{"compound": "α-Al₂O₃(0001) bearing 15.3 bridging OH per nm² (hydroxylated)", "system": "reaction O-Al(iBu)2* + H2O → O-Al(iBu)(OH)* + isobutane (co-reactant's ligand exchange; following O-H* + Al(iBu)3 → O-Al(iBu)2* + isobutane; the grafted Al is bonded to one O and one OH of the surface), 1.37 nm² cell", "method": "r2SCAN+rVV10", "equilibrium length of the product's newly created Al-O bond [angstrom]": 1.78}
{"compound": "α-cristobalite SiO₂(101) at a hydroxyl coverage of 4.9 nm⁻² (one OH per silanol Si)", "system": "reaction O-AlH2(NEtMe2)* + H2O → O-AlH(OH)(NEtMe2)* + H2 (co-reactant's ligand exchange; following O-H* + AlH3(NEtMe2) → O-AlH2(NEtMe2)* + H2; the grafted Al is bonded to one O of the surface), 1.63 nm² cell", "method": "r2SCAN+rVV10", "equilibrium length of the product's newly created Al-O bond [angstrom]": 1.75, "equilibrium length of the product's newly created H-O bond [angstrom]": 1.00}